Calculated properties

C19 Ca4 V9 [No. 65] was studied in r2SCAN (remark: the magnetic order is undecided), where its net magnetic moment equals 0.05 μB per atom.
Within HSE06, SrHfTeO6 [P312] is found to have a calculated band gap of 4.61 eV.
C2 Sc1 V1 [No. 194] was studied in r2SCAN, where its density equals 4.70 g/cm³, its cohesive energy equals 6.63 eV/atom and its states at Fermi level equals 0.324 per eV per atom.
Ge1 Sc1 Ta1 [No. 62] was studied in r2SCAN (remark: the magnetic order is undecided), where its net magnetic moment equals 0.17 μB per atom.
Within HSE06, As1 Ca2 Ge2 Mg2 O12 Y1 [No. 142] is found to have a calculated band gap of 5.00 eV.
Cr8 Ni3 Zn1 [No. 12] was studied in r2SCAN, where its largest atomic moment equals 2.51 μB, its magnetisation equals 0.00 T and its size of the spin polarisation at Fermi level equals 13 %.
Within r2SCAN, Bi1 Ir3 Sc2 [No. 129] is found to have a bulk modulus of 51 GPa.
Cd8 Hg2 Mg1 Re1 S12 [No. 1] was studied in r2SCAN+rVV10, where its density equals 5.33 g/cm³, its energy above competing phases equals 190 meV/atom, its cohesive energy equals 3.03 eV/atom and its states at Fermi level equals 0.11 per eV per atom.
Within r2SCAN, Al1 Ga1 Mo1 [No. 153] is found to have a density of 7.09 g/cm³, an energy above competing phases of 124 meV/atom, a cohesive energy of 4.17 eV/atom and a states at Fermi level of 0.41 per eV per atom.
Ba1 La2 O4 [No. 63] was studied in r2SCAN, where its net magnetic moment equals 0.00 μB per atom.
Cs3 N8 O8 Sc8 Zr4 [No. 143] was studied in r2SCAN+rVV10, where its formation energy equals -2.65 eV per atom.
As1 Ge1 Re3 W25 [No. 99] was studied in r2SCAN, where its mean surface energy of the equilibrium shape equals 1.00 J/m², its share of the equilibrium shape on its main form of face equals 79 %, its flatness of the equilibrium shape equals 7.18, its elongation of the equilibrium shape equals 1, its sphericity of the equilibrium shape equals 0.52 and its formation energy of a 5 nm particle equals 0.268 eV per atom.